Ta at the Zr position (Ta_Zr) in ScZrAuZn (space group P4mm, No. 99) (site fraction 1/8) was studied in HSE, where its D(E) averaged from about 0.4 eV below to about 0.4 eV above EF equals 0.609 states/eV per atom. Nb8MoRh7 (space group I4mm, No. 107) (intermediate pair) was studied in GGA-PBEsol, where its D(E) averaged from about 0.4 eV below to about 0.4 eV above EF equals 0.920 states/eV per atom.